zinc-blende BP (F-43m), Pt on B's site | DD-RSH-CAM | r_min(Pt–P), charge state q = 0 2.19 Å | distance of the Pt atom from the lattice site, charge 0 0.23 Å | r_min(Pt–P), charge state q = -1 2.19 Å | distance of the Pt atom from the lattice site, charge -1 0.19 Å
InAlP2 (P-4m2), Pt_Al defect | HSE06 | r_min(Pt–P), charge state q = -2 2.36 Å | distance of the Pt atom from the lattice site, charge -2 0.01 Å